Calculated properties

formula  symmetry  case  theory  total (electronic + ionic) dielectric constant passed to AMSET  effective POP energy [meV]
ZnMgSb2  Pca21, #29  temperature: 600, bands: hse06, carriers: holes, doping: 19  phonons at Γ and the response to a field (r2SCAN)  26.0  16